compound	space group	functional	hole mass (harmonic mean over directions) [m_e]	shear modulus (Hill average) [GPa]	Young's modulus (Hill average) [GPa]	Poisson's ratio (Hill average)	longitudinal speed of sound in a polycrystal [km/s]
AlTlMgSeTe₃	P1, #1	PBEsol	0.241	14.03	35.90	0.279	2.912